{"compound": "Ag₈Au", "space_group": "I4/mmm", "system": "+1.5% biaxial strain in the (001) plane", "method": "r²SCAN", "density of states N(E) averaged over approximately E_F ± 0.2 eV [states/eV per atom]": 0.255, "elastic strain energy [meV/atom]": 1.965, "average in-plane stress (σ_xx + σ_yy)/2 (tensile > 0) [GPa]": 1.194}
{"compound": "C₈H₁₂N₄", "space_group": "P1̄", "system": "-1.2% uniaxial strain along [001]", "method": "vdW-DF-cx", "CBM effective mass [m_0]": 4.43}
{"compound": "Ba2PtFeZn6", "space_group": "Fm-3m", "system": "at 8 GPa", "method": "r²SCAN", "lattice parameter along the a axis [Å]": 9.317, "ρ [g/cm3]": 7.538, "average nearest-neighbor distance [Å]": 2.468, "minimum distance from Pt to its nearest neighbors [Å]": 2.420, "first-shell Pt bond distance (max.) [Å]": 2.420, "volume strain ε_V [%]": -9.145}
{"compound": "CoRuNiSi6", "space_group": "P3m1", "method": "SCAN", "remark": "doubtful: it includes the strain energy of another functional's geometry", "enthalpy of formation [eV per atom]": -0.38}
{"compound": "HfZrPdS6", "space_group": "P1", "system": "+1% biaxial strain in the (010) plane", "method": "rev-vdW-DF2", "average volume per atom [Å^3/atom]": 20.0}
{"compound": "titanium(II) telluride (TiTe)", "space_group": "P6̄m2", "method": "HISS", "density of states N(E) averaged over approximately E_F ± 0.2 eV [states/eV per atom]": 0.173, "average electron speed at the Fermi level [10⁵ m/s]": 2.757}
{"compound": "A15 AuNb₃", "system": "-0.75% uniaxial strain along [001]", "method": "PBEsol", "density of states N(E) averaged over approximately E_F ± 0.2 eV [states/eV per atom]": 1.427, "elastic strain energy [meV/atom]": 1.059, "σ (uniaxial, tension positive) [GPa]": -2.414}
{"compound": "chalcopyrite zinc tin antimonide", "system": "+1.5% uniaxial strain along [100]", "method": "HSE06", "average volume per atom [Å^3/atom]": 31.9}